Simulation summary

In₂O₃ glass, one H2 molecule, at one cell's bottleneck, in a ring of 4 In and 4 O atoms, centred 1.42 Å from the nearest atom of the undisturbed glass, closest contact H to O 1.79 Å by PBE0-D3(BJ) on r²SCAN+rVV10 geometries (remark: not checked against measurements; a learned potential made the glass; for the intact gas, which may also react with the glass) => gas permeation barrier, taken as the maximum insertion energy along the easiest path through the glass with respect to the free gas 1.89 eV, diffusion barrier (highest point on the lowest-barrier path through the glass, relative to the lowest-energy site) 1.93 eV
amorphous SiO₂ (low density), one NO molecule by r²SCAN on r²SCAN+rVV10 geometries (remark: not checked against measurements; the glass is a bond-switching model; the search can miss sites where the gas takes an electron or reacts; in some cells what the saddle joins is unconfirmed, or the top is approximate, as no saddle converged) => permeation energy barrier ΔE_perm (top of the easiest pathway through the glass, with the free gas as zero), median value for 5 cells -0.03 eV, overall diffusion barrier along the optimal minimum-energy path (MEP) through the glass, referenced to the lowest-energy site (5-cell median) 0.10 eV
Sc₂O₃ glass, one triplet O2 molecule, at one cell's bottleneck, centred 1.57 Å from the nearest atom of the undisturbed glass, closest contact O to Sc 2.22 Å by r²SCAN on r²SCAN+rVV10 geometries (remark: not checked against measurements; a learned potential made the glass; bonds of the glass change; the search can miss sites where the gas takes an electron or reacts; for the intact gas, which may also react with the glass; what the saddle joins is unconfirmed; the gas is partly an ion, which semilocal DFT favours; some of the gas's spin passes to the glass; a lower path may be missing; the top is approximate, as no saddle converged) => gas permeation barrier, taken as the maximum insertion energy along the easiest path through the glass with respect to the free gas 3.83 eV, diffusion barrier (highest point on the lowest-barrier path through the glass, relative to the lowest-energy site) 1.76 eV
TiO₂ glass, one N2 molecule by r²SCAN+rVV10 (remark: not checked against measurements; a learned potential made the glass; in some cells the gas only turns or shifts at the saddle, or the barrier is only a lower bound for its path, or a lower path may be missing, or one of the path's saddles is unconfirmed, so the barrier may be too low) => permeation energy barrier ΔE_perm (top of the easiest pathway through the glass, with the free gas as zero), median value for 5 cells 3.95 eV, ZPVE-corrected permeation energy barrier (top of the easiest percolation path through the glass, free gas taken as zero, median over 5 cells) 4.05 eV, overall diffusion barrier along the optimal minimum-energy path (MEP) through the glass, referenced to the lowest-energy site (5-cell median) 2.84 eV, migration energy E_m including zero-point energy (highest point of the easiest path across the glass, relative to the most stable site, 5-cell median) 2.84 eV
GeS₂ glass, one H2O molecule, at one cell's bottleneck, centred 1.6 Å from the nearest atom of the undisturbed glass, closest contact H to S 2.27 Å by PBE0-D3(BJ) on r²SCAN+rVV10 geometries (remark: not checked against measurements; a learned potential made the glass; a lower path may be missing) => gas permeation barrier, taken as the maximum insertion energy along the easiest path through the glass with respect to the free gas 0.08 eV, diffusion barrier (highest point on the lowest-barrier path through the glass, relative to the lowest-energy site) 0.89 eV
GeSe₂ glass, one He atom, at one cell's bottleneck, centred 2.58 Å from the nearest atom of the undisturbed glass, closest contact He to Se 2.72 Å by PBE0-D3(BJ) on r²SCAN+rVV10 geometries (remark: not checked against measurements; a learned potential made the glass) => gas permeation barrier, taken as the maximum insertion energy along the easiest path through the glass with respect to the free gas 0.25 eV, diffusion barrier (highest point on the lowest-barrier path through the glass, relative to the lowest-energy site) 0.29 eV
Ta₂O₅ glass, one Ne atom, at one cell's bottleneck, in a ring of 5 Ta and 5 O atoms, centred 1.79 Å from the nearest atom of the undisturbed glass, closest contact Ne to O 2.19 Å by rev-vdW-DF2 on r²SCAN+rVV10 geometries (remark: not checked against measurements; a learned potential made the glass) => gas permeation barrier, taken as the maximum insertion energy along the easiest path through the glass with respect to the free gas 2.15 eV, diffusion barrier (highest point on the lowest-barrier path through the glass, relative to the lowest-energy site) 2.00 eV
TiSi₂O₆ glass, one HCl molecule, at one cell's bottleneck, in a ring of 2 Ti, 4 Si and 6 O atoms, centred 1.8 Å from the nearest atom of the undisturbed glass, closest contact H to O 2.14 Å by rev-vdW-DF2 on r²SCAN+rVV10 geometries (remark: not checked against measurements; a learned potential made the glass; for the intact gas, which may also react with the glass) => gas permeation barrier, taken as the maximum insertion energy along the easiest path through the glass with respect to the free gas 1.42 eV